Q: What does PBEsol give for Ge3Ir8Si in Pmm2?
A: The energy of formation is -0.10 eV per atom.

Task: estimate the LDA result for MoSe4Zr in P-6m2 (remark: doubtful: it includes the strain energy of another functional's geometry).
Answer: energy of formation -0.88 eV per atom